[PBE] FeCo₂CSn [P4/mmm, #123], +1.5% biaxial strain in the (001) plane: strain perpendicular to the (001) plane = -1.057 %
[r2SCAN] hcp metallic rhodium [P6₃/mmc, #194] (remark: without LO-TO splitting): maximum zone-center phonon frequency (no LO-TO splitting) = 245 cm-1
[PBE] SbGaAl₂N₄ [Pm, #6] (remark: doubtful: it includes the strain energy of another functional's geometry): formation enthalpy = -0.53 eV per atom
[WC] cubic zirconium oxide [Fm3̄m, #225]: directionally averaged hole effective mass (harmonic mean) = 0.708 m_e